First-principles data

1. Sn$_2$NBr, isolated sheet, uniaxial strain of +1.6% in the sheet plane, transverse to the shortest primitive vector: DFT-PBE ionization potential 5.43 eV
2. WSSe, isolated sheet, both in-plane lattice constants changed by +3%: AM05 (remark: doubtful) ionization potential 4.96 eV
3. Sn$_4$S$_5$Se$_3$, isolated sheet: DFT (LDA) (remark: doubtful) ionization potential 6.29 eV
4. Ga$_4$N$_3$Cl$_3$, isolated sheet, +2% uniaxial strain along the shortest lattice vector, other dimensions fixed: PBE+D3(BJ) (remark: doubtful) ionization potential 6.54 eV
5. ZnGeCl$_6$, isolated sheet: DFT-PBEsol ionization potential 7.64 eV
6. PtSn$_2$S$_6$, isolated sheet: revTPSS ionization potential 6.44 eV
7. Y$_2$Te$_2$Se, isolated sheet: DFT-HSE06 ionization potential 6.27 eV
8. Hf$_2$ZrS$_2$Se$_4$, isolated sheet: DFT-PBEsol ionization potential 5.65 eV
9. InTe, sheet, on the lattice of InSe: HSE06@PBE ionization potential 5.33 eV
10. HfSn$_2$S$_3$Se$_3$, isolated sheet: HSEsol (remark: doubtful) ionization potential 6.82 eV
11. Ge$_2$Bi$_3$SbTe$_8$, isolated sheet, both in-plane lattice constants changed by +1.5%: DFT-PBEsol ionization potential 5.18 eV
12. SnSSe, isolated sheet: DFT-PBEsol (remark: doubtful) ionization potential 5.88 eV
13. SnZnSe2, sheet: DFT-PBEsol (remark: doubtful) ionization potential 5.29 eV
14. BiSbSe$_2$Te, isolated sheet: HSE06@PBE ionization potential 5.80 eV
15. Bi$_3$SbTe$_6$, isolated sheet, uniaxial Δa/a$_0$ = -1.2%, with a the shortest lattice vector: HSE06@PBE ionization potential 5.47 eV
16. SnGeBi4Te8, sheet, +2% uniaxial strain in its plane, at right angles to a shortest lattice vector: optB86b-vdW (remark: doubtful: the k-points may have missed a band edge, or a crossing of bands) ionization potential 5.28 eV
17. lead iodide (PbI$_2$), isolated sheet, both in-plane lattice constants changed by +1%: DFT-PBE ionization potential 6.50 eV
18. ZrPtSe$_4$, isolated sheet: HSEsol ionization potential 6.04 eV
19. MoSe2, sheet, +0.5% biaxial strain in its plane: RPBE ionization potential 5.26 eV
20. molybdenum trioxide (MoO$_3$), isolated sheet: DFT (LDA) ionization potential 8.74 eV
21. BiSbTe3, sheet: HSE06@PBE ionization potential 5.45 eV
22. Mo$_2$SSe$_3$, isolated sheet: DFT-PBE (remark: doubtful) ionization potential 5.26 eV
23. lead selenide (PbSe), isolated sheet: DFT-PBEsol ionization potential 4.42 eV
24. WMoTe$_4$, isolated sheet: DFT-HSE06 ionization potential 5.10 eV